{"formula": "YFe2Ga", "sg": "Pmma", "xc": "r²SCAN+SOC", "μ₀M_spin [T]": 0.73}
{"formula": "safflorite (CoAs2)", "sg": "Pnnm", "xc": "r2SCAN", "plasma frequency [eV]": 3.15, "rms electron group velocity at E_F [×10⁵ m/s]": 4.57, "bulk resistivity × electron mean free path [×10⁻¹⁶ Ω m²]": 23.1, "lowest Drude plasma frequency [eV]": 2.22, "maximum plasma frequency [eV]": 4.46, "product of resistivity and electron mean free path along the most favourable axis [×10⁻¹⁶ Ω m²]": 11.4}
{"formula": "monoclinic Y4Ta2Ge3C3", "sg": "C2/c", "xc": "r2SCAN", "Y-4d N(E_F) per eV per Y atom": 0.44, "Ta-5d N(E_F) per eV per Ta atom": 0.58, "Ge-4s N(E_F) per eV per Ge atom": 0.012, "Ge-4p N(E_F) per eV per Ge atom": 0.15, "C-2p N(E_F) per eV per C atom": 0.082}
{"formula": "monoclinic Ba2ZnF6", "sg": "P21/c", "xc": "r2SCAN", "electron effective mass m_n* (density of states) [m_0]": 0.53, "effective density of states for electrons at T = 300 K [cm^-3]": 9.7e+18, "energy separation to the next conduction band [eV]": 1.69, "hole effective mass [m_0]": 36, "m*_DOS,h [m_0]": 18, "300 K effective density of valence-band states N_V [cm^-3]": 1.9e+21}
{"formula": "Ca3Au2Sb", "sg": "P-3m1", "xc": "r2SCAN", "imaginary part of the interband dielectric function at 0.5 eV": 35, "imaginary part of the interband dielectric function at 0.75 eV": 21, "imaginary part of the interband dielectric function at 1 eV": 28, "imaginary part of the interband dielectric function at 1.25 eV": 23, "imaginary part of the interband dielectric function at 1.5 eV": 23, "imaginary part of the interband dielectric function at 2 eV": 17}
{"formula": "tetragonal Cs2CdCrCl6", "sg": "I4/mmm", "xc": "r²SCAN+U+rVV10", "energy above hull (E_hull) [meV per atom]": 7, "volumetric mass density [g/cc]": 3.90}
{"formula": "tetragonal Ra2Cu3O4Br2", "sg": "I4/mmm", "xc": "r2SCAN", "magnetic moment on the oxygen atom [Bohr magnetons]": 0.07}
{"formula": "triclinic TlMnPdCl6", "sg": "P1", "xc": "HSE06", "calculated VBM–CBM gap [eV]": 1.60}